Within r²SCAN, NiZn [C2/m] is found to have a plasma frequency of 5.67 eV, a rms Fermi velocity of 5.50 ×10⁵ m/s, a resistivity times mean free path of 9.08 ×10⁻¹⁶ Ω m², a lowest plasma frequency of 5.18 eV, a highest plasma frequency of 6.49 eV and a resistivity times mean free path along best axis of 7.95 ×10⁻¹⁶ Ω m².
Y2Ti2Fe15 [R-3m] was studied in r²SCAN, where its field gradient Vzz (Y) equals 4.72 ×10²¹ V/m², its field gradient's asymmetry (Y) equals 0.00, its field gradient Vzz (Ti) equals 4.06 ×10²¹ V/m², its field gradient's asymmetry (Ti) equals 0.00, its quadrupole coupling size (Ti) equals 24.2 MHz and its highest NQR line (Ti) equals 5.19 MHz.